DFT results

Within PBE, U$_{4}$Ga$_{13}$ (space group Im$\bar{3}$m, No. 229) is found to have a total magnetic moment per atom of 0.00 μB per atom.